DFT results

crystal & symmetry & method & enthalpy of formation [eV/atom] \\
\hline
Ag5Sn2Te7 & C2 & r2SCAN+rVV10 & -0.11 \\